Simulation summary

| formula | case | theory | remark | relative energy E_rel (zero at the mean of the two neighboring charge states, positive for a never-stable form) [eV] |
|---|---|---|---|---|
| amorphous InGaZnO4 with a low mass density of 5.53 g cm⁻³ | O vacancy holding one H (charge 0; as H on metal; the missing O was bonded to 2 In, 1 Ga and 1 Zn; nearest metals Zn at 1.6 Å, In at 2.1 Å, In at 2.7 Å, Ga at 3.2 Å and Zn at 3.5 Å) | HSE | not checked against measurements; a learned potential made the glass | 1.22 |
| amorphous phase of In-Ga-Zn-O with 3:1:2 cation stoichiometry | O vacancy holding one H (charge 0; as H on metal; the missing O was bonded to 3 In; nearest metals In at 2.0 Å, In at 2.2 Å, In at 2.4 Å, Zn at 3.4 Å and Zn at 3.5 Å) | HSE | not checked against measurements; a learned potential made the glass; it may ionize in a larger cell | 0.50 |
| amorphous Ga-Zn oxide (Ga:Zn = 5:1) | O vacancy (charge +1; the missing O was bonded to 3 Ga and 1 Zn; nearest metals Ga at 1.6 Å, Zn at 2.2 Å, Ga at 2.5 Å, Ga at 2.5 Å and Ga at 3.2 Å) | HSE | not checked against measurements; a learned potential made the glass | 0.18 |
| a-GaZnO (Ga:Zn = 1:1) | O vacancy (charge +1; the missing O was bonded to 1 Ga and 3 Zn; nearest metals Zn at 1.9 Å, Zn at 1.9 Å, Ga at 2.0 Å, Zn at 2.1 Å and Zn at 3.7 Å) | HSE | not checked against measurements; a learned potential made the glass | 0.19 |